compound; space group; method; calculated band gap [eV]
ZrW₂MoS₈; Pmm2; HSE06+D3(BJ); 0.00